First-principles data

## La2ZnTiO6 (space group P21/c), interstitial H
r2SCAN with HSE06 band edges results
transition level above valence band (+1/-1): 3.75 eV
transition level below conduction band (+1/-1): 0.93 eV

## AlAs (aluminum arsenide), antisite Al on the As sublattice
hybrid DFT (HSE06) results
transition level above valence band (+2/+1): 0.27 eV
transition level below conduction band (+2/+1): 1.82 eV
transition level above valence band (+1/0): 0.69 eV
transition level below conduction band (+1/0): 1.40 eV
transition level above valence band (0/-1): 1.13 eV
transition level below conduction band (0/-1): 0.97 eV

## monoclinic zirconia (space group P21/c, no. 14), defect pair of a La-on-Zr substitution and an Y-on-Zr substitution
DFT (r2SCAN) results
remark: the host may rearrange around La_Zr–Y_Zr(+1)
transition level above valence band (+1/0): -0.21 eV

## β-silicon nitride, defect pair of a B-on-Si substitution and a B-on-Si substitution
PBE0 results
remark: the host may rearrange around B_Si–B_Si(+1); the host may rearrange around B_Si–B_Si(0)
transition level above valence band (+1/0): 0.90 eV